triclinic VOF2 (vanadyl difluoride) in #1 by r2SCAN+U shifted to the HSE06 gap => RI (long-wavelength limit) 1.98, high-frequency dielectric constant ε∞ 3.90, real part of the complex refractive index at 589 nm 2.14, zero-frequency electronic birefringence Δn(0) 0.430, birefringence at 589 nm 0.603, lowest photon energy with direct absorption coefficient α_dir ≥ 1 μm⁻¹ 2.67 eV
triclinic KHg2SnBr8 in #2 by r2SCAN+rVV10 shifted to the HSE06 gap => RI (long-wavelength limit) 2.30, high-frequency dielectric constant ε∞ 5.28, real part of the complex refractive index at 589 nm 2.20, zero-frequency electronic birefringence Δn(0) 0.367, birefringence at 589 nm 0.328, lowest photon energy with direct absorption coefficient α_dir ≥ 1 μm⁻¹ 0.86 eV
orthorhombic C10H8ClN in #29 by r2SCAN+rVV10 shifted to the HSE06 gap => RI (long-wavelength limit) 1.87, high-frequency dielectric constant ε∞ 3.49, real part of the complex refractive index at 589 nm 1.94, zero-frequency electronic birefringence Δn(0) 0.138, birefringence at 589 nm 0.153, Abbe no. 15
triclinic V3SeI3Br4 in #1 by r2SCAN+U+rVV10 shifted to the HSE06 gap => RI (long-wavelength limit) 2.51, high-frequency dielectric constant ε∞ 6.29, real part of the complex refractive index at 589 nm 2.44, zero-frequency electronic birefringence Δn(0) 0.373, birefringence at 589 nm 0.275, lowest photon energy with direct absorption coefficient α_dir ≥ 1 μm⁻¹ 1.58 eV
monoclinic K2CuP4O12 in #9 by r2SCAN shifted to the HSE06 gap => RI (long-wavelength limit) 1.54, high-frequency dielectric constant ε∞ 2.37, real part of the complex refractive index at 589 nm 1.55, zero-frequency electronic birefringence Δn(0) 0.038, birefringence at 589 nm 0.042, Abbe no. 79
triclinic C18H12Lu2O14 in #2 by r2SCAN+rVV10 shifted to the HSE06 gap => RI (long-wavelength limit) 1.75, high-frequency dielectric constant ε∞ 3.05, real part of the complex refractive index at 589 nm 1.79, zero-frequency electronic birefringence Δn(0) 0.201, birefringence at 589 nm 0.235, Abbe no. 25
orthorhombic Cs2RbPtO2 in #58 by r2SCAN+rVV10 shifted to the HSE06 gap => RI (long-wavelength limit) 2.03, high-frequency dielectric constant ε∞ 4.14, real part of the complex refractive index at 589 nm 1.89, zero-frequency electronic birefringence Δn(0) 0.070, birefringence at 589 nm 0.081, lowest photon energy with direct absorption coefficient α_dir ≥ 1 μm⁻¹ 1.68 eV
triclinic C7H9CoNO7 in #2 by r2SCAN+U+rVV10 shifted to the HSE06 gap => RI (long-wavelength limit) 1.74, high-frequency dielectric constant ε∞ 3.02, real part of the complex refractive index at 589 nm 1.77, zero-frequency electronic birefringence Δn(0) 0.224, birefringence at 589 nm 0.250, Abbe no. 28
tetragonal Cs2CdCrCl6 in #139 by r2SCAN+U+rVV10 shifted to the HSE06 gap => RI (long-wavelength limit) 1.83, high-frequency dielectric constant ε∞ 3.33, real part of the complex refractive index at 589 nm 1.92, zero-frequency electronic birefringence Δn(0) 0.086, birefringence at 589 nm 0.196, lowest photon energy with direct absorption coefficient α_dir ≥ 1 μm⁻¹ 2.52 eV
monoclinic C11H16BrN in #4 by r2SCAN+rVV10 shifted to the HSE06 gap => RI (long-wavelength limit) 1.69, high-frequency dielectric constant ε∞ 2.87, real part of the complex refractive index at 589 nm 1.72, zero-frequency electronic birefringence Δn(0) 0.092, birefringence at 589 nm 0.102, Abbe no. 33
monoclinic YScSi2O7 in #5 by r2SCAN shifted to the HSE06 gap => RI (long-wavelength limit) 1.74, high-frequency dielectric constant ε∞ 3.02, real part of the complex refractive index at 589 nm 1.76, zero-frequency electronic birefringence Δn(0) 0.056, birefringence at 589 nm 0.059, Abbe no. 59
monoclinic KTlMgBr4 in #11 by r2SCAN shifted to the HSE06 gap + SOC => RI (long-wavelength limit) 1.83, high-frequency dielectric constant ε∞ 3.36, real part of the complex refractive index at 589 nm 1.88, zero-frequency electronic birefringence Δn(0) 0.037, birefringence at 589 nm 0.041, Abbe no. 23
tetragonal LiAc2CoO6 in #139 by r2SCAN+U shifted to the HSE06 gap => RI (long-wavelength limit) 2.59, high-frequency dielectric constant ε∞ 6.68, real part of the complex refractive index at 589 nm 3.38, lowest photon energy with direct absorption coefficient α_dir ≥ 1 μm⁻¹ 2.07 eV, calculated E_onset − Eg 0.32 eV, lowest photon energy with direct absorption coefficient α_dir ≥ 10 μm⁻¹ 2.23 eV
triclinic C6H7NS in #2 by r2SCAN+rVV10 shifted to the HSE06 gap => RI (long-wavelength limit) 1.92, high-frequency dielectric constant ε∞ 3.70, real part of the complex refractive index at 589 nm 2.04, zero-frequency electronic birefringence Δn(0) 0.405, birefringence at 589 nm 0.522, Abbe no. 9.2
orthorhombic K2PbO3 (potassium plumbate) in #36 by r2SCAN shifted to the HSE06 gap => RI (long-wavelength limit) 1.88, high-frequency dielectric constant ε∞ 3.53, real part of the complex refractive index at 589 nm 1.97, zero-frequency electronic birefringence Δn(0) 0.087, birefringence at 589 nm 0.115, Abbe no. 9.8
BaLa4Co5O15 in P-1 by r2SCAN+U shifted to the HSE06 gap => RI (long-wavelength limit) 2.72, high-frequency dielectric constant ε∞ 7.38, real part of the complex refractive index at 589 nm 3.28, zero-frequency electronic birefringence Δn(0) 0.112, birefringence at 589 nm 0.646, lowest photon energy with direct absorption coefficient α_dir ≥ 1 μm⁻¹ 1.55 eV